* Zr4C2SbS(11-20) slab in P-6m2, no. 187, thickness t = 6.8 Å: r²SCAN average DOS within approximately ±0.2 eV of the Fermi level 0.516 states/eV per atom
* InAg2, (001) film, ~12 Å thick ({0001} of the parent hexagonal lattice), outermost In replaced by Sn: GGA-PBEsol average DOS within approximately ±0.2 eV of the Fermi level 0.319 states/eV per atom
* Ge5Si3C2 in Imm2, (010) surface, 3.6 Å film: DFT-LDA (remark: doubtful) average DOS within approximately ±0.2 eV of the Fermi level 0.303 states/eV per atom
* Pt2Ga2Al in P-3m1, (0001) surface, 10.3 Å film: rev-vdW-DF2 average DOS within approximately ±0.2 eV of the Fermi level 0.226 states/eV per atom
* Zr2NaAsTe2(11-20) slab in R-3m, no. 166, thickness t = 7.9 Å: rMS-RPBEl average DOS within approximately ±0.2 eV of the Fermi level 0.428 states/eV per atom
* Al5Ni4Ta in P4/mmm, no. 123: GGA-PBEsol average DOS within approximately ±0.2 eV of the Fermi level 0.384 states/eV per atom
* W3V4Ti2(0001) slab in P-3m1, no. 164, thickness t = 8.0 Å: HSE average DOS within approximately ±0.2 eV of the Fermi level 0.742 states/eV per atom
* FeSi2(110) slab in Fm-3m, no. 225, thickness t = 3.8 Å: DFT-LDA average DOS within approximately ±0.2 eV of the Fermi level 0.547 states/eV per atom
* IrRuBaGe2 in I-4m2, no. 119: GGA-PBEsol average DOS within approximately ±0.2 eV of the Fermi level 0.382 states/eV per atom, G_VRH 56.40 GPa, isotropic Young's modulus in the Voigt–Reuss–Hill (VRH) scheme 137.3 GPa, C11 185.7 GPa, C12 75.30 GPa, C13 47.51 GPa
* NiMgSi(010) slab in Pnma, no. 62, thickness t = 9.9 Å: TM average DOS within approximately ±0.2 eV of the Fermi level 0.436 states/eV per atom
* ordered Sn0.25Ge0.75 in Cmcm, no. 63: GGA-PBEsol average DOS within approximately ±0.2 eV of the Fermi level 0.046 states/eV per atom
* Ga2In2STe3 in R3m, no. 160: r²SCAN average DOS within approximately ±0.2 eV of the Fermi level 0.322 states/eV per atom, G_VRH 17.52 GPa, isotropic Young's modulus in the Voigt–Reuss–Hill (VRH) scheme 45.87 GPa, C11 72.53 GPa, C12 33.08 GPa, C13 25.08 GPa